Computed values

crystal & case & functional & remark & result \\
\hline
•N≡Si2Ga dangling bond with an added H, near the interface of Si$_3$N$_4$ on polar-face Al$_{0.25}$Ga$_{0.75}$N & 1.4 Å on the a-Si$_3$N$_4$ side of interface 1, Al$_{0.25}$Ga$_{0.75}$N(0001) metal face & TASK & one site in one model; one charge is only metastable; the glass itself may hold the carrier; a lower structure may be missing; the defect moves or rebonds away from this site; the carrier is trapped on other atoms nearby; the same calculation in HSE06 missed its lab check & (+1/0) charge transition level above the VBM of Al$_{0.25}$Ga$_{0.75}$N 0.29 eV \\
an Al vacancy near the interface of SiO2 on the polar faces of Al0.25Ga0.75N & 5.9 Å into the Al0.25Ga0.75N from interface 1, the metal face, (0001), of Al0.25Ga0.75N against SiO2, at a site bonded to 4 N & DFT-r2SCAN & one site in one model; a metastable level in HSE06; the defect moves or rebonds away from this site; not converged with the cell's size; a broken-symmetry spin state; the same calculation in HSE06 missed its lab check & (+2/+1) charge transition level above the VBM of Al$_{0.25}$Ga$_{0.75}$N 0.16 eV \\